First-principles data

Q: What does r²SCAN+rVV10+SOC give for Sn2S2SeTe (P3m1, #156)?
A: The formation energy is -0.39 eV/atom.

Task: estimate the r²SCAN+SOC result for VWSi2C4 (P3m1, #156).
Answer: volume 11.1 Å³/atom

Q: What does DFT (PBEsol) give for MgBeSbH (P3m1)?
A: The density of states within about 0.2 eV of the Fermi level is 0.130 states/eV per atom, the shear modulus (Hill average) is 25.41 GPa, the Young's modulus (Hill average) is 66.66 GPa, the elastic constant C11 is 101.8 GPa, the elastic constant C12 is 61.48 GPa and the elastic constant C13 is 28.53 GPa.

Task: estimate the evGW0@r²SCAN result for Ba2LaFeO6 (Fm-3m, #225) (remark: not the ground state).
Answer: calculated band gap 2.61 eV

Task: estimate the DFT (PBEsol) result for Cd3Zn5S8 (P3m1, #156).
Answer: lowest optical phonon at the zone centre (negative if imaginary) 24.32 cm⁻¹

Task: estimate the r2SCAN meta-GGA result for Fe7Ga (Fm-3m, #225).
Answer: lowest optical phonon at the zone centre (negative if imaginary) 116.1 cm⁻¹

Q: What does HSE06 hybrid DFT give for ScAlN2 (P4/mmm, #123) (-1.2% biaxial strain parallel to (001))?
A: The calculated smallest direct gap is 1.771 eV, the energy relative to the unstrained cell is 4.537 meV/atom and the mean in-plane stress, positive in tension is -6.066 GPa.

Q: What does DFT-LDA give for NbZr3Ga2 (Fmm2, #42) (remark: doubtful: the average over energy may be far from the value at the Fermi level itself, and can even change the other way)?
A: The density of states within about 0.2 eV of the Fermi level is 0.775 states/eV per atom.